{"formula": "SrNi3Al2", "sg": "P6/mmm, #191", "case": "germanium substitutional on aluminum, 1 of 12 replaced", "xc": "vdW-DF-cx", "remark": "doubtful: it includes the strain energy of another functional's geometry", "substitution energy [eV]": -0.12}
{"formula": "MnHfF6", "sg": "Fm-3m", "case": "Y substituting for Hf, 1 in 4", "xc": "r2SCAN-L", "remark": "doubtful: it includes the strain energy of another functional's geometry", "substitution energy [eV]": 0.43}
{"formula": "Hf2CrSi2", "sg": "P4/mbm", "case": "Ti substituting for Cr, 1 in 6", "xc": "PBEsol", "substitution energy [eV]": -0.73}
{"formula": "Ti10Al3Sb3", "sg": "P-62m, #189", "case": "tin substitutional on antimony, 1 of 6 replaced", "xc": "r2SCAN+SOC", "substitution energy [eV]": 0.59}
{"formula": "Pd5Au2Cu", "sg": "I4/mmm, #139", "case": "silver substitutional on palladium (next to 4 Au and 8 Pd), 1 of 20 replaced", "xc": "r²SCAN", "substitution energy [eV]": -0.02}
{"formula": "Pb6SnTe7", "sg": "R-3, #148", "case": "phosphorus substitutional on tellurium (next to 5 Pb and 1 Sn), 1 of 14 replaced", "xc": "PET-MAD-S 1.6 (machine-learned potential)", "substitution energy [eV]": 1.06}
{"formula": "Ga6AlAs7", "sg": "I-4m2, #119", "case": "sulfur substitutional on arsenic (site 4 of 4), 1 of 14 replaced", "xc": "r2SCAN+SOC", "remark": "doubtful: it includes the strain energy of another functional's geometry", "substitution energy [eV]": 0.48}
{"formula": "YNiIn", "sg": "P31m", "case": "Hf substituting for Y, 1 in 9", "xc": "r²SCAN", "substitution energy [eV]": 0.44}